the Al6Rh5Ru (001) surface [Immm] (6.3 Å thick film) was studied in HSE, where its calculated band gap equals 0.00 eV.
the ordered Hf0.5Zr0.5B2 (11-20) surface [P6/mmm] (6.3 Å thick film) was studied in r²SCAN+SOC (remark: doubtful: it includes the strain energy of another functional's geometry), where its surface energy equals 3.61 J/m2.
Within SevenNet-0 (machine-learned potential), the CuAg4 (110) surface [P4/mmm] (4.0 Å thick film) is found to have a surface energy of 0.89 J/m2.
Within HSE, Nb_Ta (site 4 of 4) in Cr2Ta4C3 [P3m1] (substitution level 1/16) is found to have a density of states within about 0.4 eV of the Fermi level of 0.295 states/eV per atom.
the rhombohedral perovskite AlPrO3 (11-20) surface (5.3 Å thick film) was studied in r²SCAN, where its largest spin moment on one atom equals 1.846 μB.
Within HSE, Ta2BP [P6_3/mmc] (remark: doubtful: it includes the strain energy of another functional's geometry) is found to have an energy of formation of -1.00 eV/atom.
Within GGA-PBEsol, the Ti2HfSi2 (101) surface [P4/mbm] (10.5 Å thick film) is found to have a calculated band gap of 0.00 eV.
Within MVS, La_U in L12 Tl3U (substitution level 1/8) is found to have a density of states within about 0.4 eV of the Fermi level of 0.462 states/eV per atom, a spin polarisation near the Fermi level of 2.37 %, a net spin moment of the cell of 2.632 μB and a largest spin moment on one atom of 2.827 μB.